Relaxed structures from a DFT study of an O vacancy near the interface of HfO2/SiO2 on Si(001) (model 2)

They can include metastable forms and reference structures, such as a clean host or a free molecule. Learned potentials proposed many of the starting structures, and made any amorphous part.

A periodic cell (H4Hf33O129Si122, charge +1, net moment 1 μB), relaxed in r2SCAN:
288
Lattice="10.8885 0 0 0 10.8885 0 -0.2638 -0.329 39.0348" pbc="T T T"
O 7.958 8.063 0.206
O 2.787 8.193 0.232
O 2.662 2.656 0.321
Si 7.347 1.696 0.648
Si 1.671 7.038 0.555
Si 9.03 9.251 0.582
Si 8.969 3.507 0.728
Si 3.76 3.795 0.731
Si 6.834 6.984 0.725
Si 1.568 1.535 0.799
Si 3.881 9.306 0.76
Si 10.792 8.11 1.739
Si 5.457 2.608 1.838
Si 8.027 5.313 1.911
Si 10.767 2.635 1.999
Si 2.631 5.407 1.996
Si 5.376 8.135 2.122
Si 2.679 10.818 2.058
Si 8.097 10.837 2.054
Si 9.474 6.709 3.196
Si 4.102 1.292 3.319
Si 1.232 4.05 3.33
Si 6.693 3.985 3.319
Si 1.227 9.415 3.271
Si 9.521 1.221 3.404
Si 4.017 6.698 3.388
Si 6.714 9.521 3.428
Si 2.665 2.656 4.63
Si 8.122 8.066 4.633
Si 8.089 2.616 4.665
Si 5.356 5.314 4.72
Si 10.771 5.388 4.679
Si 2.602 8.067 4.661
Si 10.841 10.741 4.735
Si 5.349 10.833 4.775
Si 1.331 1.257 6.014
Si 9.434 3.984 6.029
Si 1.267 6.71 6.042
Si 6.748 6.699 6.011
Si 3.964 9.418 6.046
Si 6.745 1.286 6.078
Si 3.99 3.972 6.072
Si 9.453 9.393 6.066
Si 5.374 2.623 7.428
Si 10.823 2.603 7.358
Si 2.619 5.342 7.405
Si 8.076 5.333 7.394
Si 5.352 8.038 7.37
Si 10.809 8.037 7.423
Si 2.633 10.777 7.416
Si 8.08 10.769 7.407
Si 9.46 1.246 8.739
Si 1.27 3.957 8.749
Si 6.713 9.381 8.744
Si 4.018 1.23 8.752
Si 6.734 3.987 8.788
Si 3.994 6.691 8.768
Si 9.44 6.668 8.762
Si 1.272 9.402 8.777
Si 2.654 2.595 10.081
Si 8.133 2.623 10.122
Si 5.346 5.326 10.136
Si 10.776 5.29 10.114
Si 8.071 8.016 10.112
Si 5.356 10.734 10.098
Si 10.754 10.726 10.108
Si 2.637 8.048 10.15
Si 1.266 1.209 11.369
Si 6.761 1.203 11.391
Si 4.008 3.926 11.48
Si 1.23 6.652 11.458
Si 6.727 6.665 11.497
Si 4.017 9.406 11.516
Si 9.398 9.362 11.508
Si 9.47 3.967 11.564
Si 2.576 -0.097 12.777
Si 0.013 2.53 12.809
Si 5.429 2.518 12.761
Si 2.593 5.286 12.79
Si 8.03 10.757 12.836
Si 8.032 5.306 12.925
Si 10.736 7.964 12.862
Si 5.416 8.051 12.869
Si 9.488 1.185 14.118
Si 3.966 1.266 14.102
Si 4.004 6.631 14.091
Si 1.252 9.371 14.113
Si 6.711 3.822 14.248
Si 1.365 3.852 14.231
Si 9.338 6.693 14.349
Si 6.669 9.485 14.319
Si 4.948 4.909 15.336
Si 10.507 4.91 15.359
Si 2.808 8.167 15.364
Si 8.353 2.643 15.539
Si 3.386 3.122 15.452
Si 4.879 10.534 15.529
Si 10.635 10.541 15.457
Si 8.28 8.45 15.688
O 9.396 3.845 15.915
O 3.87 9.294 15.909
O 9.513 9.473 16.041
H 0.387 0.292 16.641
O 0.416 5.32 16.699
O 2.113 7.439 16.652
H 5.251 5.267 16.753
O 8.019 1.849 16.936
O 5.074 0.377 16.988
O 3.804 2.702 17.025
O 7.566 8.256 17.179
Si 1.186 6.443 17.492
Si 4.645 1.644 17.911
O 0.021 7.335 18.176
Si 7.589 1.384 18.426
O 2.098 5.553 18.507
O 7.561 10.632 18.513
O 6.075 2.002 18.64
Si 7.571 9.021 18.609
O 3.568 1.379 19.129
O 3.945 7.257 19.07
O 4.098 9.809 19.353
O 8.657 1.922 19.534
O 6.322 8.455 19.518
O 8.862 8.487 19.462
Si 10.336 7.805 19.588
Si 3.067 6.038 19.681
Si 4.742 8.42 19.85
Si 3.621 0.198 20.194
O 4.123 4.968 20.237
O 0.556 8.662 20.33
O 9.972 6.463 20.507
O 10.508 3.628 20.591
O 6.727 5.633 20.716
Si 9.662 2.23 20.787
O 2.033 6.438 20.901
O 10.731 0.973 20.985
O 2.236 10.636 20.965
Si 5.373 4.943 21.26
O 4.612 0.545 21.41
O 4.225 8.256 21.406
Hf 8.225 6.564 21.577
O 5.549 3.4 21.676
Hf 1.985 8.371 21.694
Hf 0.239 5.11 21.791
O 7.016 10.361 21.799
Si 1.012 0.387 21.926
O 8.798 2.267 22.174
O 9.069 8.524 22.262
Si 5.655 0.08 22.506
O 6.778 7.779 22.567
O 9.126 5.292 22.693
Si 7.636 9.172 22.711
O 0.693 9.858 22.712
O 5.04 5.6 22.781
O 1.629 1.449 22.939
O 0.569 7.158 22.942
O -0.025 3.664 23.137
O 2.069 4.844 23.113
O 6.006 1.352 23.472
O 2.899 8.022 23.518
Hf 5.375 3.424 23.607
Hf 4.909 7.592 23.605
O 5.295 9.819 23.621
Hf 9.088 3.183 23.89
Hf 10.366 8.624 23.941
Hf 1.595 3.034 24.154
O 7.936 9.725 24.212
O 7.175 3.857 24.264
O 3.671 2.739 24.379
Hf 2 6.36 24.433
O 8.974 7.449 24.905
Hf 6.626 0.288 25.228
O 8.237 1.719 25.25
O -0.149 2.226 25.207
O 3.828 6.448 25.23
O 6.162 7.383 25.24
O 0.709 5.058 25.401
O -0.118 10.041 25.374
O 0.672 7.628 25.56
O 5.247 4.268 25.943
O 9.143 4.281 25.876
Hf 9.996 6.126 26.128
O 5.796 1.829 26.183
O 2.003 3.104 26.194
Hf 9.757 0.704 26.288
Hf 7.613 8.45 26.294
Hf 7.194 3.488 26.383
O 5.634 9.893 26.364
Hf 3.916 2.68 26.504
O 8.14 10.405 26.582
Hf 5.281 6.189 26.762
Hf 0.934 9.134 27.015
Hf 0.22 3.514 27.082
O 3.386 0.932 27.411
O 7.075 5.228 27.414
O 9.2 7.643 27.378
O 2.835 9.092 27.527
O 9.749 2.125 27.721
O 6.42 7.726 27.788
O 0.063 -0.189 27.894
O 10.664 5.357 27.891
Hf 4.597 10.195 28.058
O 3.872 6.229 28.207
O 7.178 2.745 28.289
O 3.772 3.485 28.367
O 0.781 7.855 28.534
O 1.108 2.523 28.632
O 6.496 10.182 29.021
Hf 2.763 7.624 29.215
Hf 9.85 7.122 29.303
Hf 2.936 1.874 29.355
Hf 7.057 4.486 29.437
O 4.61 0.764 29.548
Hf 10.6 1.133 29.504
O 4.418 8.706 29.537
Hf 6.62 1.278 29.647
O 8.641 0.74 29.734
O 8.797 5.483 29.724
Hf 6.403 8.146 29.812
Hf 4.222 4.754 30.017
O 8.505 8.431 30.041
O 5.968 6.162 30.084
O 5.597 3.141 30.331
O 1.618 0.806 30.528
O 2.675 6.019 30.515
O 2.854 3.22 30.908
O 10.46 10.337 30.924
O 10.573 2.687 31.041
O -0.206 6.47 31.028
O 1.912 8.335 30.95
O 7.873 3.635 31.175
Hf 8.448 10.302 31.311
Hf 9.692 4.594 31.386
O 6.997 1.063 31.595
O 6.73 9.151 31.668
Hf 1.363 10.003 31.889
Hf 1.37 2.722 32.111
Hf 1.548 6.577 32.13
O 4.962 4.785 32.158
O 3.265 10.367 32.278
Hf 6.186 2.901 32.362
O 0.789 4.588 32.417
O 5.198 7.521 32.683
O 4.692 1.675 32.895
O 8.877 5.156 33.036
Si 6.126 8.765 33.144
O 1.052 0.804 33.152
Si 4.67 6.046 33.178
O 3.074 6.196 33.341
O 0.876 8.331 33.335
O 8.823 10.373 33.264
Si 4.196 0.215 33.362
O 5.356 10.042 33.776
O 7.374 8.431 34.146
O 6.671 3.491 34.187
O 1.616 2.726 34.488
O 5.546 5.85 34.505
Si 1.724 1.052 34.619
Si 9.322 5.257 34.567
O 10.366 6.486 34.615
Si 8.501 9.543 34.618
O 3.221 0.501 34.676
Si 0.214 7.909 34.8
O 10.192 3.943 34.994
Si 6.514 4.748 35.185
O 9.919 8.938 35.18
O 8.002 5.366 35.494
Si 0.773 3.68 35.593
O 0.831 0.476 35.805
O 1.623 4.999 35.784
O 1.406 7.637 35.883
O 7.862 10.367 35.861
O 5.72 4.455 36.56
Si 1.976 6.31 36.677
O 0.638 2.784 36.925
O 3.592 6.263 36.864
O 9.465 1.138 37.045
Si 0.173 1.232 37.095
Si 8.32 0.016 37.319
Si 4.733 5.292 37.541
O 7.096 0.721 38.129
O 1.142 6.134 38.065
O 9.006 9.712 38.192
O 0.746 0.563 38.429
H 9.094 3.555 38.376
O 3.954 4.152 38.364
O 5.687 6.203 38.464
H 4.271 9.585 38.606

A periodic cell (H4Hf33O129Si122, charge +2), relaxed in HSE06:
288
Lattice="10.8885 0 0 0 10.8885 0 -0.2638 -0.329 39.0348" pbc="T T T"
O 7.971 8.046 0.216
O 2.784 8.183 0.246
O 2.67 2.647 0.338
Si 1.673 7.032 0.584
Si 9.035 9.236 0.601
Si 7.358 1.688 0.676
Si 6.846 6.97 0.733
Si 1.579 1.531 0.828
Si 8.976 3.495 0.762
Si 3.768 3.78 0.758
Si 3.88 9.294 0.773
Si 10.797 8.102 1.762
Si 5.467 2.597 1.86
Si 8.035 5.306 1.929
Si 10.778 2.627 2.025
Si 2.639 5.397 2.015
Si 5.382 8.124 2.123
Si 2.688 10.808 2.076
Si 8.107 10.825 2.069
Si 9.483 6.699 3.212
Si 4.114 1.281 3.333
Si 1.242 4.044 3.349
Si 6.703 3.978 3.333
Si 1.235 9.408 3.286
Si 9.532 1.208 3.418
Si 4.03 6.689 3.398
Si 6.721 9.508 3.435
Si 2.679 2.649 4.638
Si 8.132 8.059 4.639
Si 8.102 2.608 4.671
Si 5.367 5.308 4.729
Si 10.781 5.383 4.692
Si 2.615 8.061 4.666
Si 10.853 10.733 4.748
Si 5.362 10.823 4.783
Si 1.345 1.251 6.019
Si 9.446 3.977 6.035
Si 1.281 6.707 6.047
Si 6.76 6.693 6.015
Si 6.758 1.279 6.08
Si 4.003 3.966 6.078
Si 3.976 9.411 6.05
Si 9.463 9.386 6.071
Si -0.051 2.599 7.358
Si 5.39 2.619 7.427
Si 2.633 5.338 7.404
Si 8.089 5.329 7.394
Si 5.366 8.032 7.369
Si 10.825 8.036 7.424
Si 2.647 10.773 7.416
Si 8.095 10.765 7.407
Si 4.034 1.227 8.746
Si 9.475 1.244 8.735
Si 1.286 3.953 8.744
Si 6.728 9.377 8.737
Si 6.749 3.983 8.786
Si 4.008 6.687 8.763
Si 9.458 6.664 8.754
Si 1.286 9.403 8.777
Si 2.672 2.593 10.073
Si 8.153 2.622 10.115
Si 5.359 5.323 10.127
Si 10.793 5.287 10.104
Si 2.653 8.046 10.141
Si 8.092 8.015 10.097
Si 5.374 10.732 10.086
Si 10.771 10.731 10.105
Si 1.28 1.219 11.365
Si 6.78 1.201 11.375
Si 1.246 6.649 11.443
Si 4.024 3.922 11.47
Si 6.75 6.663 11.472
Si 4.034 9.407 11.499
Si 9.414 9.363 11.494
Si 9.491 3.966 11.556
Si 5.452 2.516 12.743
Si 2.592 -0.097 12.757
Si 0.035 2.544 12.813
Si 2.609 5.285 12.773
Si 10.753 7.962 12.838
Si 5.446 8.054 12.835
Si 8.051 10.762 12.82
Si 8.047 5.306 12.902
Si 4.042 6.628 14.042
Si 9.51 1.186 14.106
Si 3.985 1.267 14.075
Si 1.269 9.367 14.086
Si 6.736 3.819 14.225
Si 1.385 3.874 14.241
Si 9.351 6.692 14.319
Si 6.686 9.487 14.291
Si 4.971 4.907 15.298
Si 2.849 8.164 15.303
Si 3.409 3.124 15.416
Si 10.516 4.93 15.364
Si 10.656 10.535 15.433
Si 8.378 2.649 15.522
Si 4.896 10.534 15.495
Si 8.3 8.453 15.654
O 9.416 3.85 15.902
O 3.891 9.293 15.87
O 9.528 9.472 16.012
H 0.406 0.276 16.624
O 2.187 7.389 16.581
H 5.268 5.271 16.715
O 0.342 5.391 16.739
O 8.047 1.868 16.934
O 5.088 0.362 16.967
O 3.825 2.697 16.992
O 7.597 8.271 17.168
Si 1.205 6.496 17.453
Si 4.659 1.637 17.87
O 0.12 7.514 18.108
Si 7.604 1.398 18.408
O 2.073 5.614 18.516
O 7.626 10.642 18.52
O 6.083 1.984 18.618
Si 7.585 9.037 18.582
O 3.584 1.386 19.102
O 3.989 7.258 19.085
O 4.077 9.814 19.378
Si 10.396 7.859 19.528
O 8.833 8.412 19.489
O 6.338 8.501 19.519
O 8.632 1.95 19.551
Si 3.06 6.07 19.679
Si 4.757 8.438 19.852
Si 3.626 0.231 20.184
O 4.075 4.971 20.259
O 0.534 8.743 20.347
O 10.055 6.484 20.375
O 6.661 5.722 20.647
O 10.504 3.601 20.654
Si 9.652 2.21 20.79
O 10.707 0.943 20.937
O 2.048 6.521 20.895
O 2.247 10.691 20.983
Si 5.362 4.98 21.23
Hf 8.199 6.752 21.311
O 4.613 0.582 21.406
O 4.252 8.285 21.415
O 5.583 3.452 21.68
Hf 1.994 8.422 21.674
Hf 0.13 5.165 21.765
Si 0.991 0.424 21.904
O 7.021 10.449 21.855
O 8.832 2.214 22.209
O 9.059 8.631 22.272
Si 5.638 0.141 22.521
O 9.072 5.518 22.47
O 6.771 7.842 22.514
Si 7.613 9.226 22.734
O 0.712 9.91 22.732
O 5.031 5.625 22.767
O 1.513 1.554 22.899
O 0.574 7.211 22.938
O 2.011 4.86 23.094
O 10.718 3.857 23.276
O 5.946 1.399 23.52
O 2.908 8.04 23.497
Hf 5.334 3.503 23.6
Hf 4.911 7.624 23.55
O 5.285 9.87 23.633
Hf 9.031 3.092 23.936
Hf 10.37 8.649 23.904
Hf 1.514 3.099 24.148
O 7.156 3.836 24.294
O 7.87 9.721 24.264
O 3.621 2.804 24.376
Hf 1.987 6.384 24.394
O 8.997 7.47 24.905
Hf 6.561 0.28 25.245
O 10.661 2.22 25.213
O 3.808 6.473 25.21
O 6.154 7.384 25.219
O 8.177 1.693 25.32
O 0.755 5.061 25.444
O -0.148 10.04 25.395
O 0.681 7.638 25.558
O 5.202 4.276 25.909
O 9.096 4.296 25.933
Hf 10.013 6.125 26.099
O 1.942 3.03 26.199
Hf 9.718 0.679 26.325
O 5.753 1.826 26.256
Hf 7.622 8.431 26.258
Hf 7.134 3.473 26.401
O 5.572 9.898 26.383
Hf 3.874 2.691 26.48
O 8.1 10.382 26.614
Hf 5.229 6.221 26.719
Hf 0.926 9.139 27.004
Hf 0.193 3.506 27.099
O 3.345 0.942 27.429
O 9.156 7.565 27.375
O 6.89 5.151 27.498
O 2.819 9.084 27.558
O 9.761 2.1 27.754
O 6.402 7.706 27.765
O 0.054 -0.201 27.91
O 10.671 5.374 27.885
Hf 4.561 10.186 28.069
O 3.846 6.2 28.222
O 7.228 2.728 28.329
O 3.815 3.495 28.391
O 0.763 7.861 28.528
O 1.095 2.545 28.671
O 6.471 10.122 29.051
Hf 2.738 7.614 29.217
Hf 2.915 1.857 29.339
Hf 9.873 7.056 29.276
O 4.616 0.771 29.532
Hf 10.597 1.117 29.528
Hf 7.144 4.441 29.491
O 4.406 8.666 29.533
Hf 6.626 1.241 29.639
O 8.639 0.688 29.739
O 8.862 5.375 29.725
Hf 6.403 8.132 29.772
O 5.897 5.996 29.957
O 8.488 8.34 30.018
Hf 4.139 4.742 30.068
O 5.614 3.183 30.302
O 1.627 0.801 30.545
O 2.668 5.999 30.543
O 2.861 3.209 30.905
O 10.461 10.323 30.946
O -0.202 6.431 31.027
O 1.895 8.304 30.964
O 10.579 2.644 31.097
O 7.888 3.611 31.226
Hf 8.446 10.276 31.336
Hf 9.733 4.561 31.445
O 6.988 1.05 31.576
O 6.746 9.111 31.654
Hf 1.353 9.977 31.924
Hf 1.386 2.683 32.142
O 4.925 4.767 32.156
Hf 1.525 6.577 32.175
O 3.251 10.338 32.288
Hf 6.17 2.885 32.37
O 0.81 4.561 32.422
O 5.24 7.476 32.642
O 4.687 1.638 32.866
O 8.893 5.147 33.062
Si 6.139 8.734 33.134
O 1.074 0.784 33.177
Si 4.672 6.035 33.183
O 3.083 6.215 33.335
O 8.801 10.363 33.277
Si 4.194 0.186 33.361
O 0.865 8.303 33.354
O 5.351 10.003 33.747
O 7.376 8.418 34.144
O 6.642 3.474 34.179
O 1.618 2.712 34.494
O 5.554 5.832 34.494
Si 9.32 5.237 34.601
O 10.353 6.476 34.64
Si 8.49 9.536 34.642
O 3.243 0.497 34.678
Si 1.744 1.041 34.651
Si 0.205 7.892 34.837
O 10.203 3.93 35.001
Si 6.498 4.722 35.199
O 9.916 8.933 35.176
O 7.99 5.323 35.505
Si 0.779 3.667 35.616
O 0.864 0.457 35.832
O 1.62 4.989 35.802
O 1.405 7.616 35.897
O 7.853 10.349 35.88
O 5.691 4.434 36.553
Si 1.977 6.293 36.713
O 0.64 2.76 36.929
O 3.591 6.241 36.882
O 9.48 1.1 37.029
Si 0.181 1.208 37.12
Si 8.323 0 37.344
Si 4.735 5.276 37.568
O 7.114 0.723 38.147
O 1.139 6.127 38.087
O 9.007 9.694 38.203
H 9.1 3.531 38.406
O 3.967 4.139 38.392
O 0.748 0.56 38.455
O 5.716 6.179 38.459
H 4.26 9.571 38.611

A periodic cell (H4Hf33O129Si122, charge +1, net moment 1 μB), relaxed in HSE06:
288
Lattice="10.8885 0 0 0 10.8885 0 -0.2638 -0.329 39.0348" pbc="T T T"
O 7.946 7.955 0.205
O 2.726 8.06 0.269
O 2.659 2.556 0.37
Si 1.639 6.889 0.618
Si 9.011 9.147 0.572
Si 7.349 1.606 0.659
Si 6.831 6.856 0.689
Si 1.571 1.415 0.788
Si 8.964 3.413 0.751
Si 3.744 3.69 0.807
Si 3.833 9.176 0.754
Si 10.765 8.007 1.755
Si 5.459 2.503 1.868
Si 8.018 5.219 1.924
Si 10.763 2.52 1.992
Si 2.615 5.296 2.071
Si 5.359 8.014 2.085
Si 2.669 10.708 2.066
Si 8.088 10.735 2.051
Si 9.455 6.617 3.212
Si 4.093 1.187 3.327
Si 6.687 3.897 3.333
Si 1.21 9.32 3.278
Si 9.511 1.124 3.403
Si 1.206 3.932 3.356
Si 4.018 6.61 3.409
Si 6.692 9.412 3.405
Si 2.661 2.559 4.64
Si 8.107 7.983 4.633
Si 8.091 2.532 4.666
Si 5.358 5.232 4.733
Si 10.757 5.298 4.689
Si 2.598 7.988 4.666
Si 10.835 10.656 4.739
Si 5.346 10.734 4.771
Si 1.323 1.174 6.021
Si 9.423 3.906 6.04
Si 1.261 6.63 6.04
Si 6.742 6.624 6.02
Si 6.739 1.203 6.069
Si 3.983 3.893 6.073
Si 3.956 9.341 6.053
Si 9.441 9.316 6.062
Si 10.825 2.535 7.359
Si 5.377 2.552 7.421
Si 2.62 5.274 7.402
Si 8.074 5.267 7.399
Si 5.35 7.969 7.372
Si 10.807 7.971 7.417
Si 2.632 10.709 7.42
Si 8.081 10.703 7.403
Si 4.017 1.173 8.748
Si 9.457 1.188 8.735
Si 1.271 3.899 8.744
Si 6.712 9.322 8.737
Si 6.73 3.925 8.785
Si 3.99 6.629 8.765
Si 9.439 6.611 8.758
Si 1.267 9.342 8.775
Si 2.662 2.55 10.076
Si 8.14 2.575 10.115
Si 10.782 5.241 10.104
Si 5.35 5.276 10.132
Si 2.639 7.997 10.142
Si 8.076 7.97 10.105
Si 5.363 10.685 10.086
Si 10.758 10.681 10.104
Si 1.266 1.177 11.36
Si 6.765 1.159 11.376
Si 1.229 6.609 11.447
Si 4.014 3.885 11.477
Si 6.731 6.626 11.487
Si 9.399 9.325 11.501
Si 4.021 9.364 11.499
Si 9.475 3.93 11.555
Si 5.447 2.483 12.747
Si 0.024 2.511 12.805
Si 2.602 5.259 12.778
Si 10.742 7.931 12.846
Si 8.037 10.73 12.828
Si 2.587 10.761 12.751
Si 8.046 5.281 12.912
Si 5.426 8.024 12.855
Si 3.972 1.24 14.074
Si 9.495 1.169 14.105
Si 4.01 6.613 14.072
Si 1.262 9.347 14.081
Si 1.372 3.846 14.228
Si 6.729 3.797 14.225
Si 9.341 6.678 14.34
Si 6.668 9.468 14.307
Si 4.96 4.883 15.294
Si 2.817 8.159 15.341
Si 3.393 3.106 15.401
Si 10.529 4.922 15.369
Si 10.654 10.524 15.424
Si 8.381 2.647 15.525
Si 4.879 10.527 15.519
Si 8.287 8.451 15.678
O 9.42 3.848 15.895
O 3.875 9.284 15.888
O 9.534 9.457 16.003
H 0.413 0.268 16.607
O 2.108 7.444 16.625
H 5.257 5.232 16.713
O 0.4 5.355 16.726
O 8.063 1.879 16.936
O 5.069 0.378 16.976
O 3.81 2.698 16.973
O 7.584 8.31 17.183
Si 1.182 6.484 17.5
Si 4.66 1.668 17.876
O 0.04 7.405 18.186
Si 7.617 1.445 18.425
O 2.099 5.633 18.542
O 7.607 10.694 18.524
O 6.091 2.038 18.591
Si 7.581 9.085 18.603
O 3.598 1.474 19.122
O 3.912 7.393 19.078
O 4.113 9.927 19.397
O 6.317 8.547 19.504
O 8.855 8.536 19.478
O 8.647 2.022 19.551
Si 10.357 7.904 19.586
Si 3.062 6.163 19.7
Si 4.745 8.527 19.861
Si 3.635 0.324 20.216
O 4.147 5.125 20.257
O 0.558 8.791 20.317
O 10.003 6.588 20.535
O 10.489 3.767 20.598
O 6.756 5.797 20.733
Si 9.652 2.367 20.798
O 2.026 6.57 20.915
O 2.236 -0.11 20.967
O 10.73 1.121 20.994
Si 5.409 5.093 21.26
O 4.604 0.677 21.447
O 4.242 8.354 21.418
Hf 8.25 6.741 21.592
O 5.59 3.551 21.672
Hf 1.973 8.51 21.701
Hf 0.234 5.244 21.8
O 7.01 10.508 21.819
Si 1.018 0.543 21.923
O 8.8 2.417 22.192
O 9.088 8.686 22.307
Si 5.657 0.221 22.537
O 6.8 7.941 22.591
O 9.146 5.465 22.716
Si 7.654 9.336 22.737
O 0.701 10.017 22.709
O 5.071 5.729 22.784
O 1.626 1.606 22.934
O 0.578 7.345 22.982
O -0.03 3.794 23.133
O 2.045 5.011 23.142
O 5.998 1.488 23.511
O 2.91 8.179 23.517
Hf 5.378 3.585 23.599
Hf 4.913 7.737 23.591
O 5.305 9.955 23.646
Hf 9.088 3.335 23.907
Hf 10.41 8.831 24.003
Hf 1.594 3.195 24.144
O 7.949 9.925 24.22
O 3.674 2.853 24.348
O 7.173 3.991 24.287
Hf 1.979 6.549 24.459
O 8.993 7.693 24.961
O -0.152 2.422 25.224
O 3.838 6.568 25.177
O 6.168 7.518 25.246
Hf 6.643 0.421 25.259
O 8.244 1.871 25.271
O 0.687 5.238 25.406
O 0.006 10.246 25.419
O 0.688 7.841 25.624
O 5.218 4.377 25.897
O 9.107 4.491 25.919
Hf 9.991 6.339 26.132
O 5.824 1.961 26.247
O 2.021 3.298 26.179
Hf 9.789 0.852 26.303
Hf 3.92 2.768 26.435
Hf 7.178 3.606 26.397
Hf 7.559 8.59 26.354
O 5.684 10.026 26.425
O 8.183 10.535 26.598
Hf 5.228 6.323 26.72
Hf 0.221 3.714 27.051
Hf 1.158 9.43 27.095
O 3.297 0.926 27.167
O 3.047 8.809 27.308
O 6.875 5.253 27.515
O 9.018 7.616 27.455
O 9.744 2.328 27.707
O 6.328 7.803 27.798
O 0.082 0.072 27.88
O -0.181 5.565 27.891
Hf 4.517 10.128 28.11
O 3.863 6.177 28.218
O 7.288 2.838 28.322
O 3.768 3.425 28.391
O 0.769 8.088 28.51
O 1.091 2.729 28.605
Hf 2.81 1.669 29.059
O 6.454 10.129 29.084
Hf 2.733 7.661 29.228
O 4.666 0.909 29.314
Hf 9.929 7.162 29.289
O 2.393 10.371 29.255
Hf 6.632 1.305 29.55
Hf 10.509 1.385 29.485
Hf 7.188 4.522 29.513
O 8.626 0.756 29.633
O 4.44 8.607 29.599
O 8.859 5.506 29.768
Hf 6.425 8.183 29.836
Hf 4.183 4.817 29.919
O 5.907 6.043 29.943
O 8.559 8.465 30.074
O 5.632 3.23 30.234
O 2.675 5.957 30.455
O 1.587 1.403 30.652
O 10.542 10.548 30.807
O -0.159 6.468 30.994
O 1.884 8.255 31.036
O 10.396 2.805 31.13
Hf 1.679 10.24 31.216
Hf 8.532 10.339 31.27
O 7.828 3.843 31.353
O 7.017 1.139 31.488
Hf 9.684 4.752 31.579
O 6.785 9.213 31.657
O 4.888 4.756 32.083
O 3.396 10.38 32.114
Hf 1.2 2.671 32.201
Hf 1.551 6.557 32.229
Hf 6.126 2.897 32.3
O 0.798 4.6 32.461
O 5.386 7.443 32.579
O 4.677 1.636 32.848
O 1.114 0.664 33.007
Si 4.736 6.029 33.124
Si 6.196 8.751 33.114
O 8.855 10.359 33.228
Si 4.219 0.168 33.312
O 9.009 5.38 33.285
O 3.177 6.283 33.322
O 0.578 7.588 33.582
O 5.349 9.972 33.748
O 7.421 8.428 34.126
O 6.55 3.342 34.152
O 1.532 2.585 34.434
O 5.605 5.762 34.441
Si 1.689 0.884 34.512
O 3.205 0.389 34.595
Si 8.552 9.533 34.6
Si 9.232 5.152 34.861
O 10.177 3.82 35.014
Si 0.042 7.64 35.094
Si 6.378 4.553 35.189
O 9.93 8.911 35.195
O 10.023 6.373 35.517
Si 0.765 3.558 35.596
O 0.814 0.355 35.732
O 7.856 4.988 35.669
O 1.613 4.883 35.797
O 7.891 10.363 35.831
O 1.336 7.526 36.093
O 5.463 4.267 36.476
Si 1.923 6.162 36.775
O 0.691 2.642 36.91
O 3.537 6.162 36.948
O 9.514 1.033 37.088
Si 0.222 1.093 37.066
Si 8.333 -0.058 37.318
Si 4.676 5.167 37.565
O 7.116 0.656 38.132
O 1.128 5.894 38.168
O 8.973 9.607 38.182
O 0.826 0.435 38.391
H 9.076 3.463 38.398
O 5.757 6.027 38.396
O 3.938 4.075 38.468
H 4.191 9.444 38.578
